Computed values

HSE06 on r2SCAN geometries predicts that a Zn atom (bonded to 4 O; 3.73 Å from the defect) at an O vacancy holding one H (charge +1; as H on metal; the missing O was bonded to 1 In and 2 Ga; nearest metals Ga at 1.9 Å, Ga at 2.2 Å, In at 2.8 Å, In at 3.4 Å and In at 3.5 Å) in amorphous In-Ga-Zn oxide (In:Ga:Zn = 3:1:1) (remark: such values missed their lab check; a learned potential made the glass; the sign means little, as η is near 1) has a quadrupole coupling C_Q of ⁶⁷Zn of -20.1 MHz.

PBEsol on r2SCAN+rVV10 geometries predicts that a capacitor at V = 0 (film: wurtzite Al0.86B0.14N (0001), both electrodes: CoSi2 (111) with Si termination) (8 cation planes, ordered alloy with zigzag chains of the minority cation, fluorite-type CoSi2 strained to the film, abrupt single-domain model) (remark: the same calculation in r2SCAN+rVV10 missed its lab check; the electrode is strained by up to 7.1%; an electrode reconstructed; includes any change in the interface's bonding) has a change in the electron barrier on polarization switching (pointing away from the electrode minus toward it) of -0.24 eV.

DD-r2SCAN gives In substituting for Hf neighboring Nb substituting for Hf in monoclinic HfO2 [P2_1/c, no. 14] (spin magnetic moments of 0 and 1 μB in charge states 0 and -1, respectively) (remark: such values missed their lab check) an emission width at 0 K (electron capture at charge 0) of 0.59 eV.

LAK with a full core hole on r2SCAN geometries predicts that an O atom (neighbours Zn at 1.90 Å (which has 4 O), Zn at 1.92 Å (4 O), Zn at 1.97 Å (4 O), Zn at 2.05 Å (4 O)) in amorphous In-Ga-Zn-O (In:Ga:Zn = 1:1:2) (undefected host, quenched structure no. 5, broadening width 1 eV, energies corrected to reproduce the experimental peak in ZnO) (remark: not checked against measurements; a learned potential made the glass) has a peak cross-section of the O K-edge absorption (1st of 3 peaks) of 1.02 Mb, a peak cross-section of the O K-edge absorption (2nd of 3 peaks) of 0.91 Mb and a peak cross-section of the O K-edge absorption (3rd of 3 peaks) of 0.47 Mb.

HSEsol predicts that Al substituting for Sn neighboring Al substituting for Sn in cassiterite (SnO2) (global-minimum configuration found for each charge state) (remark: the pair may not be bound; not checked against measurements) has a relaxation volume (charge -2, Fermi level at the valence band top) of -13.7 Å³, a relaxation volume (charge -2, Fermi level at the conduction band bottom) of -30.8 Å³, a slope of the formation energy with tensile biaxial strain in the (001) plane (charge -2, Fermi level at the valence band top) of 149 meV/% and a slope of the formation energy with tensile strain under uniaxial stress along [100] (charge -2, Fermi level at the valence band top) of 30 meV/%.

HSE06 on r2SCAN geometries gives a Zn atom (bonded to 6 O at 1.98 to 2.47 Å) in a-Ga-Zn-O (cation ratio Ga:Zn = 2:1) (sample 3, generated by quenching, no defect introduced) (remark: such values missed their lab check; a learned potential made the glass) a quadrupole coupling C_Q of ⁶⁷Zn of 19.7 MHz.

HSE06 on r2SCAN geometries predicts that an O atom (bonded to 1 Ga and 3 Zn at 1.90 to 2.05 Å) in a-Ga-Zn-O (cation ratio Ga:Zn = 1:5) (sample 5, generated by quenching, no defect introduced) (remark: such values missed their lab check; a learned potential made the glass) has a quadrupole coupling C_Q of ¹⁷O of -1.71 MHz.

PBEsol ΔSCF on r2SCAN+rVV10 geometries predicts that a surface N atom (bonded to 3 Al, and to Si of the adsorbate; 0.1 Å above the adsorbate-free surface's top heavy atom) beside intact adsorbed SiH2I2 on bare AlN(10-10) surface (adsorbate coverage of 1.08 per nm²) (remark: its lab check passed, but had no case like this; at best metastable, as a reacted form is lower) has a core-level N 1s binding energy (from the vacuum level of the adsorbate-free surface, calibrated to one measured line) of 402.31 eV and a core-level N 1s binding-energy shift (relative to the substrate's own line) of 0.96 eV.

HSE06 gives O_i near the amorphous SiO2/amorphous InGaZnO4 interface, model 2 (in amorphous InGaZnO4, 4.0 Å from interface 2, coordinated by 2 In and 1 Zn in charge state +2 and by 2 In and 1 Zn in charge state -2) (remark: one site in one model; the defect moves or rebonds away from this site) a net spin moment (charge state +1) of 1 μB, a length of the O atom's shortest bond, to Zn (charge state +1) of 1.955 Å, an intrinsic atomic orbital (IAO) charge of the O atom (charge state +1) of -0.99 e and a largest Hirshfeld spin of one atom, on O (charge state +1) of 0.58 μB.

r2SCAN+rVV10 predicts that Ag_2 cluster on the clean RuAl(110) surface (lowest-lying isomer found, unreacted with the support) (remark: this method missed its lab check; the program warned about an electronic state; the slab's magnetism may be an artefact) has a binding energy per atom against isolated adatoms (positive if bound) of 0.14 eV, an energy to detach one atom as an isolated adatom of 0.29 eV, an energy per atom relative to the bulk metal of 0.25 eV and a binding energy per atom against free atoms (positive if bound) of 2.92 eV.

DD-r2SCAN gives Ge on Hf's site in HfZrO4 [Pc] (net spin 1 μB at charge +1 and 0 μB at charge 0) (remark: from an extrapolated curve; such values missed their lab check) a relaxation energy (charge +1, from the geometry of charge 0) of 1.32 eV and a Huang Rhys factor (charge +1, from the geometry of charge 0) of 41.

r2SCAN+rVV10 gives a surface O atom (bonded to H and Zr; accepting an H bond from O; 0.4 Å above the adsorbate-free surface's top heavy atom) beside intact adsorbed SiH(NMe2)3 on hydroxylated monoclinic ZrO2(-111), with 4.5 bridging OH per nm² (coverage 0.75 per nm²) (remark: a bond of the surface opens) a bond length O-H of 0.96 Å, a bond length O-Zr of 2.07 Å and a hydrogen-bond length from H to its acceptor (accepted from O) of 1.94 Å.

RPBE gives Mo diffusion in Ir (bulk) (remark: the same calculation in r2SCAN missed its lab check) an activation energy including any defect formation of 4.38 eV.

a mean-field microkinetic model on r2SCAN+rVV10//rev-vdW-DF2 (worse than guessing on published processes) gives thermal ALD of CuAl on Al/Cu-terminated η2-CuAl(001) (axes b < c < a) from Cu(acac)2, then Al(CH3)2Cl, then H2 (doses: 10 Pa for 2 s then 100 Pa for 10 s then 100 Pa for 10 s, with 5 s purges, acac: acetylacetonate) (remark: this model missed its lab check; growth from the precursor alone may be false; the precursor already loosens a ligand as it lands; the model has no sink for the precursor's carbon, so any that stays limits growth; saturation is unsure, as dense layers rebuild the surface; the cycles deposit an excess of the co-reactant's metal, with solid Al2O3 favoured; the co-reactant alone keeps depositing its own metal) a net Al growth per cycle (400 °C) of 100 atoms/nm² and a net Cu growth per cycle (400 °C) of 0.00 atoms/nm².

r2SCAN+rVV10 on rev-vdW-DF2 geometries predicts that an ordered monolayer of the amine C10H6F17N (R-NH2 → RNH2*, R = 1H,1H,2H,2H-perfluorodecyl) on bare Cu(110) surface (packing density 3.19 molecules/nm², 2 per supercell) (remark: not checked against measurements; a thicker slab binds a little more weakly) has a reaction energy per molecule (from the uncoated surface and the gas, negative if favourable) of -1.90 eV.

r²SCAN gives Pb substituting for In in rhombohedral GaInZnO4 [R3m, no. 160] (ordered host, defect in charge state +1) an on-site force constant of Pb (softest direction) of 13.3 eV/Å², an on-site force constant of Pb (intermediate direction) of 24.9 eV/Å² and an on-site force constant of Pb (stiffest direction) of 24.9 eV/Å².